Calculated properties

| formula | space group | case | method | remark | result |
|---|---|---|---|---|---|
| trigonal Ti2PdNi3Al2 | P3m1 | uniaxial strain ε = +2% along [1-100] | GGA-PBEsol | - | DOS within ~0.2 eV of E_F 0.717 states/eV per atom; strain energy E_s 3.203 meV atom⁻¹; σ_uniaxial (tensile > 0) 3.786 GPa |
| trigonal W2CoNi2Si4 | P3m1 | - | sX-LDA | - | DOS within ~0.2 eV of E_F 0.284 states/eV per atom |
| Mn2Fe2Pd3 | Imm2 | +4.5% shear strain between [100] and [010] | HSE06 | - | DOS within ~0.2 eV of E_F 0.297 states/eV per atom; spin polarization near E_F -30.88 %; maximum atom-resolved spin moment 3.872 μB |
| rhombohedral HgBiAsSe | R3m | same cell size and shape as HgInAsSe | rMGGAC | - | DOS within ~0.2 eV of E_F 0.099 states/eV per atom |
| LiMgLa2Ru2Si4 | C222 | +3% biaxial strain in the (001) plane | r²SCAN | - | DOS within ~0.2 eV of E_F 0.732 states/eV per atom; strain energy E_s 17.41 meV atom⁻¹; average in-plane stress (tensile positive) 4.759 GPa |
| rhombohedral Pt6In | R-3 | - | GGA-PBEsol | - | DOS within ~0.2 eV of E_F 0.840 states/eV per atom |
| KMn2S2 | I4/mmm | - | GGA-PBEsol | doubtful | DOS within ~0.2 eV of E_F 0.763 states/eV per atom; spin polarization near E_F -34.48 %; maximum atom-resolved spin moment 0.877 μB |
| tetragonal BaSr2Ca3 | P4/mmm | biaxially strained by +2% in the (100) plane | GGA-PBEsol | - | DOS within ~0.2 eV of E_F 1.470 states/eV per atom; strain energy E_s 0.574 meV atom⁻¹; average in-plane stress (tensile positive) 0.133 GPa |
| orthorhombic HfTi3C2N2 | Pmmm | biaxially strained by -1% in the (001) plane | MS2 | - | DOS within ~0.2 eV of E_F 0.258 states/eV per atom |
| orthorhombic Mn2FePd6 | Fmmm | applied [100]–[010] shear of +1.5% | r²SCAN | not the ground state | DOS within ~0.2 eV of E_F 0.479 states/eV per atom; spin polarization near E_F -47.77 %; maximum atom-resolved spin moment 4.007 μB |
| orthorhombic Ag3SCl2 | Immm | - | LDA | - | DOS within ~0.2 eV of E_F 0.375 states/eV per atom |
| Au4AgSb | C2/m | - | GGA-PBEsol | - | DOS within ~0.2 eV of E_F 0.338 states/eV per atom |